DFT results

| crystal | space group | functional | result |
|---|---|---|---|
| Pd8Al2S | C2/m | r2SCAN | elastic modulus c46 10.2 GPa |
| C₅H₁₆Cl₂MgO₉P₂ | P-1 | r2SCAN+rVV10 | H 1s electron count per atom (filled states) 0.6; occupied H 1s band center relative to the valence band maximum -4.65 eV; C 2p electron count per atom (filled states) 3.0; occupied C 2p band center relative to the valence band maximum -4.02 eV; P 3p electron count per atom (filled states) 1.3; occupied P 3p band center relative to the valence band maximum -5.34 eV |